First-principles data

Q: What does rSCAN give for a CdSnAs2(11-20) slab (R-3m) (6.0-Å-thick slab)?
A: The DOS near EF (about ±0.2 eV) is 0.690 states/eV per atom.